Simulation summary

## gaseous AlCl(SH), name: chloro(sulfanyl)aluminium
PBE0-D3(BJ)//ωB97X-D3(BJ) results
remark: not checked against measurements
IP_vert: 8.43 eV
adiabatic ionization potential: 7.58 eV
vertical electron affinity (VEA): 1.56 eV
adiabatic electron affinity: 2.03 eV
anion VDE: 2.43 eV

## pair of neutral B and Na atoms in vacuum, state: lowest found, energy reference: free atoms
scalar-relativistic CCSD(T) results
remark: not checked against measurements
potential energy of interaction with the atoms 2 Å apart: -0.082 eV
potential energy of interaction with the atoms 2.2 Å apart: -0.565 eV

## tetragonal P42/nmc ZrO2 with Mg substituting 3.12% of the cation sites and charge-compensating vacancies on 1.56% of the O sites, -1% biaxial strain relative to the polar phase's (001) plane, lowest-energy orientation for this phase, one Zr31MgO63 SQS cell
r2SCAN+rVV10 results
average Bader charge per Mg atom: 1.77 e
average Bader charge per Zr atom: 2.69 e
average Bader charge per O atom: -1.35 e

## α-quartz silica, N substitutional on O adjacent to a H interstitial, charge -1, spin 1/2, about C1 symmetry, nucleus: Si with 4 O at 1.66 to 1.70 Å, 2.29 Å from the atom with the most spin
hybrid DFT (HSE06) results
remark: this charge is never the stable one; the isotropic part lacks core polarization
weakest principal silicon-29 hyperfine coupling: -568 MHz
intermediate-magnitude principal value of the ²⁹Si hyperfine tensor: -569 MHz
largest-magnitude principal component of A(²⁹Si): -663 MHz

## CH3C(C)C* dissociation into CH3CC* and C* on Ru(0001)
harmonic transition-state theory on rev-vdW-DF2 results
remark: this method missed its lab check on barriers
log10 of the forward rate constant in s⁻¹ at 200 °C: 5.0
log10 of the forward rate constant in s⁻¹ at 300 °C: 6.5
log10 of the forward rate constant in s⁻¹ at 400 °C: 7.6
base-10 logarithm of the per-site reverse rate constant in s⁻¹ at 300 °C and unit coverages: 3.4

## amorphous InGaZnO4 of low density (4.75 g/cm³), O atom (bonded to 2 Ga and 1 Zn at 1.82 to 1.94 Å) (the lower in coupling of 2 such), defect-free, quenched sample 6
LAK on r2SCAN geometries results
remark: such values missed their lab check; a learned potential made the glass
electric quadrupole coupling constant C_Q of the O-17 nucleus: 4.83 MHz

## (2×1) reconstruction of clean Si(001), band of the antisymmetric N-H stretch of NH2 bonded to Si (one mode per cell) at the reacting site after the step NH3(g) → NH2* + H* (at the two atoms of one dimer (bare Si and bare Si)), cell covering 2.4 square nanometres
DFT (PBEsol) results
remark: the product may have lower forms
average length of the stretching bonds: 1.020 Å

## gas-phase reaction Al(CH3)3 + cyclo[OSiH2OSiH2OSiH2OSiH2] → Al(OSiH2OSiH2OSiH2OSiH2CH3)(CH3)2, second reactant: a molecular model of a siloxane ring of four Si; surface modeled: silica
transition-state theory with Eckart tunneling on PW6B95-D3(BJ)//ωB97X-D3(BJ) results
remark: not checked against measurements
log10 rate constant (cm3 molecule-1 s-1, 100 °C, high-P limit): -19.1
log10 rate constant (cm3 molecule-1 s-1, 200 °C, high-P limit): -18.4
log10 rate constant (cm3 molecule-1 s-1, 300 °C, high-P limit): -17.9
log10 rate constant (cm3 molecule-1 s-1, 400 °C, high-P limit): -17.5

## hydrogenated amorphous silicon nitride (SiN:H) with 20% H (modelled as Si44N62H26), reaction Si-N + H2S → Si-SH + H-N of one molecule with one Si-N bond, at one 1.79 Å bond picked for a low transition state, for a low product and as typical, with the attacked Si bonded to 1 H and 3 N, and the leaving N to 1 H and 2 Si at angles of 109° and 136° to the bond
rev-vdW-DF2 on r2SCAN+rVV10 geometries results
remark: barely checked against measurements; the glass is a bond-switching model; probably about 0.2 eV too low, to judge by coupled cluster on molecules
activation energy E_a from the lowest-energy pre-reaction state at the bond: 0.16 eV

## gas-phase reaction Al(CH3CH(CH2)CH3)2(EtCp) → Al(cyclo[C(CH2)CHCHCHCH])(CH3CH(CH2)CH3)2 + CH3
ωB97M-V//PBE0-D3(BJ) results
remark: not checked against measurements
ΔH_298K of reaction: 323.8 kJ/mol

## cleavage of the SiHBr2–F bond in gas-phase SiHFBr2
PBE0-D3(BJ)//ωB97X-D3(BJ) results
remark: not checked against measurements
bond dissociation energy (BDE) at 0 K: 6.23 eV

## atom of fluorine adsorbed on the GaAs(110) slab with a single OH bound to each uppermost Ga and a single H bound to each uppermost As, coverage 0.74 per nm², reacted: HF (with H from the surface, unbound)
rev-vdW-DF2//r2SCAN+rVV10 results
remark: not checked against measurements; the surface is metastable, as it has a lower form; other products may be lower
ΔE_ads, reactive, from the gas phase (exothermic < 0): -3.91 eV

## YPdGe (space group Imm2), r2SCAN-relaxed structure, a < c < b
r2SCAN+SOC results
mean Fermi velocity v_F: 4.89 ×10⁵ m/s

## AlMe3 adsorbed on hydroxylated wurtzite ZnO(0001), with 5.6 bridging OH per nm², coverage 0.92 per nm², reacted: split into AlC2H6 (on O) and CH3 (on Zn), 1 Al-C bond opened
RPBE-D3//r2SCAN+rVV10 results
remark: not checked against measurements; the slab has an unscreened polarization field; counts from the monomer, though the vapour can be largely dimers; other products may be lower
ΔE_ads, reactive, from the gas phase (exothermic < 0): -3.29 eV

## pair of neutral Na and Te atoms in vacuum, head-on impact, CM-frame energies, lowest electronic state obtained
scalar-relativistic ωB97M-V results
remark: not checked against measurements
closest-approach distance at 1 eV: 1.996 Å
closest-approach distance at 3 eV: 1.847 Å
closest-approach distance at 10 eV: 1.577 Å
closest-approach distance at 30 eV: 1.283 Å
closest-approach distance at 100 eV: 0.997 Å
closest-approach distance at 300 eV: 0.761 Å

## amorphous Ga2O3, Ga atom (bonded to 5 O; 3.76 Å from the defect) at an O vacancy holding one H (charge -1; as H on metal; the missing O was bonded to 3 Ga; nearest metals Ga at 1.7 Å, Ga at 1.9 Å, Ga at 2.3 Å, Ga at 3.4 Å and Ga at 3.6 Å)
DFT (r2SCAN) results
remark: such values missed their lab check; a learned potential made the glass; metals trap two of the electrons, and in HSE06 such forms are almost never as stable as charge +1
⁷¹Ga quadrupolar coupling constant C_Q: 19.9 MHz
quadrupole asymmetry parameter η: 0.55

## MoOBr4 adsorbed on the Si-terminated Mo3Si(110) surface
optB88-vdW//rev-vdW-DF2 results
remark: the same calculation in rev-vdW-DF2 missed its lab check on binding energies
harmonic free energy of adsorption at 10 Pa and 200 °C: -2.36 eV
harmonic free energy of adsorption at 10 Pa and 300 °C: -2.08 eV
harmonic free energy of adsorption at 10 Pa and 400 °C: -1.79 eV

## GeSi3 (space group P-4m2), As substitutional on Ge, ordered structure, atoms exchanged with the bulk elements
r2SCAN with HSE06 band edges results
remark: not checked against measurements
formation energy with the Fermi level at midgap: 0.09 eV
lowest-formation-energy charge state at midgap: 1 e

## monoclinic HfO2 (space group P21/c), interstitial Ir, net spin 0 μB at charge +1 and 1 μB at charge 0
HISS results
remark: one charge is never the lowest (negative U); the carrier changes its orbital on the way; from an extrapolated curve; such barriers missed their lab check, and real ones can be far lower
ΔE_b for electron capture, q = +1 (classical, from potential energy curves along the configuration coordinate): 0.17 eV

## SH⁻ + Sn(SH) fragmentation channel in DEA to gaseous Sn(SH)2
CCSD(T)//ωB97X-D3(BJ) results
remark: not checked against measurements
thermodynamic energy threshold E_thr at 0 K: 0.83 eV

## gas-phase dissociative electron attachment e⁻ + AlBr3(SMe2) → AlBr2(SMe2) + Br⁻
r2SCAN-D4//ωB97X-D3(BJ) results
remark: not checked against measurements
thermodynamic energy threshold E_thr at 0 K: 1.08 eV

## 4H-silicon carbide (space group P6_3mc), Cl substitutional on C adjacent to a C vacancy, 4H polytype, charge +2, spin 1/2, on the quasi-cubic site of C and the quasi-cubic site of C, about C1 symmetry, nucleus: C with 4 Si at 1.87 to 1.89 Å, 1.87 Å from the atom with the most spin, mean of 2 alike
hybrid DFT (HSE06) results
smallest-magnitude principal component of the carbon-13 HFC tensor: 21.6 MHz
¹³C hyperfine principal value A_2 (intermediate in magnitude): 22.2 MHz
principal ¹³C hyperfine coupling constant of largest magnitude: 37.4 MHz
core contribution to A_iso(¹³C): -4.97 MHz

## rutile modification of TiO2, (101) film strained 25% of the way to the lattice of MoO2, space group P1, the ideal rutile cell's axes
DFT (PBEsol) results
remark: not checked against measurements; its symmetry isn't settled; undoped rutile TiO2 comes out much too soft
site-averaged Ti polar displacement δ_a: 0.000 Å
average b-axis polar displacement of titanium atoms: 0.000 Å
mean Ti polar displacement along the c axis: 0.000 Å
ionic polarisation using formal charges: 0.1 μC cm⁻²

## hydrogen interstitial (H_i) in the vicinity of the bixbyite In2O3(001)–amorphous Al2O3 interface, 7.3 Å into the bixbyite In2O3 from interface 1, bonded to 1 O at charge +1, bonded to 2 In at charge -1
hybrid DFT (HSE06) results
remark: one site in one model; one charge is only metastable; its depth differs with its charge; this method missed its lab check
trap energy E_T − E_V for the +1/-1 transition, with respect to the a-Al2O3 valence band: 3.93 eV
CTL (+1/-1) depth below the a-Al2O3 CBM: 1.51 eV

## gas-phase dissociative ionization e⁻ + Hf(OiPr) → Hf + OiPr⁺ (rearranged) + 2 e⁻
CCSD(T)//ωB97X-D3(BJ) results
remark: not checked against measurements; an atom's spin-orbit lowering may be too small
thermodynamic energy threshold E_thr at 0 K: 11.10 eV

## AlN(0001) with 3/4 ML NH2 and 1/4 ML NH3 on the top-layer Al atoms, reaction N-H* + RuCpEt(CO)2 → N-Ru(C5H5)(CO)2* + C2H6 (RuCpEt(CO)2 = dicarbonyl(cyclopentadienyl)(ethyl)ruthenium), supercell area 1.00 nm², p_gas = 10 Pa
transition-state theory on HSE06-D3(BJ)//r2SCAN+rVV10 results
remark: r2SCAN+rVV10 missed its lab check on sticking probabilities; a lower path may exist; the polar slab has an unscreened field; with estimated vibrations
log10 of the net rate per site in s⁻¹ at 150 °C, ignoring competing reactions: -27.5
log10 of the net rate per site in s⁻¹ at 250 °C, ignoring competing reactions: -22.2
log10 of the net rate per site in s⁻¹ at 350 °C, ignoring competing reactions: -18.7
log10 of the net rate per site in s⁻¹ at 450 °C, ignoring competing reactions: -16.0

## beta-silicon nitride (space group P6_3/m), N vacancy adjacent to a H interstitial, charge +1, spin 1/2, on the N site with 3 Si at a mean 1.73 Å, about Cs symmetry, nucleus: N with 3 Si at 1.71 to 1.74 Å, 3.8 Å from the atom with the most spin, mean of 2 alike
hybrid DFT (HSE06) results
remark: this charge is never the stable one
p-orbital spin population in the atom's PAW sphere: 0.015 electrons

## thermal ALD of CuAl2 on Al-terminated θ-CuAl2(001) from Cu(dmap)2, then Al(C2H5)3, doses: 10 Pa for 2 s then 100 Pa for 10 s, with 5 s purges, dmap: 1-dimethylamino-2-propoxide
a mean-field microkinetic model on rev-vdW-DF2 (worse than guessing on published processes) results
remark: this model missed its lab check; the precursor already loosens a ligand as it lands; the model has no sink for the precursor's carbon, so any that stays limits growth; saturation is unsure, as dense layers rebuild the surface; no growth of CuAl2, with solid C favoured; that may be false, as this functional puts deposition too far uphill; not yet steady
net Al atom uptake per ALD cycle at 200 °C: 0.00 atoms/nm²
net Cu atom uptake per ALD cycle at 200 °C: 0.013 atoms/nm²

## solid C8H18Cl4Si2 (SMILES CC(C)(C)[Si](Cl)(Cl)[Si](Cl)(Cl)C(C)(C)C), molecular crystal, space group P-1, 1 formula unit per primitive cell
r2SCAN+rVV10//rev-vdW-DF2 results
remark: the same calculation in rev-vdW-DF2 missed its lab check on differences between like compounds
static-lattice sublimation energy: 98.2 kJ/mol
solid-to-gas enthalpy change at 298 K: 93.9 kJ/mol

## H-substituted SnO2 (P42/mnm, O-site dopant fraction x = 2.08%, N_H = 1.1×10²¹ cm⁻³), periodically doped with neutral impurities, r2SCAN cell parameters from before doping, excluding SOC
HSE06 on r2SCAN geometries results
remark: not checked against measurements
change in VBM energy due to doping, with the host atom cores as reference: -0.051 eV
remaining spectral weight at the top of the valence band: 95 %
H contribution to the valence band maximum: 0.0 %
shift of the conduction band minimum on doping, referenced to the host atomic cores: 0.118 eV
fraction of spectral weight preserved at the conduction band edge: 94 %
H contribution to the conduction band minimum: 2.0 %

## a 2-atom Ag cluster on bare Ge(100), with buckled dimers (p(2×2)), lowest form found, unreacted with the surface
rev-vdW-DF2 results
remark: the same calculation in r2SCAN+rVV10 missed its lab check; may include a change of the surface itself
binding energy per atom relative to isolated adatoms (positive = bound): 0.30 eV
energy cost of splitting off one atom as an isolated adatom: 0.60 eV

## bare W(110), reaction [C2H3O2]* + MoCp2H2 → H* + [C2H3O2]MoH(C5H5)2* (MoCp2H2 = bis(cyclopentadienyl)dihydridomolybdenum) at a full inhibitor layer of acetic acid (bound by AcOH → C2H3O2* + ½ H2; 7.4 per nm²), less one molecule per cell,, 1.48 nm² cell, gas at 10 Pa
transition-state theory on rev-vdW-DF2//r2SCAN+rVV10 results
remark: not checked against measurements; from a constrained structure, not a true saddle; with estimated vibrations
decadic logarithm of the rate coefficient in s⁻¹ for reaction out of the adsorbed state at 250 °C: -62.4